DFT results

Within optB88-vdW//rev-vdW-DF2, SiH3 on the Si-terminated tetragonal MoSi2(112) surface at an initial I coverage of 6.5 atoms/nm² (in-plane cell area 1.24 nm²) (remark: the same calculation in rev-vdW-DF2 missed its lab check on clean surfaces; the surface itself rearranges; the layer has a lower arrangement that the search missed) is found to have a formation energy relative to SiH4(g) and H2(g) of 0.21 eV and a shift in adsorption energy vs. the clean surface (positive if weaker) of 1.02 eV.